Calculated properties

SCAN predicts that cubic Laves phase NbCo2 has a density of states within about 0.2 eV of the Fermi level of 1.436 states/eV per atom.
PET-MAD-S 1.6 (machine-learned potential) predicts that Be2 Se4 Te1 Zn3 (R3m) has an energy of formation of -0.78 eV per atom.